When ordered Mg0.25Cd0.75Se0.25Te0.75 (space group No. 160) is calculated with HSEsol, the calculated smallest direct gap is 1.520 eV.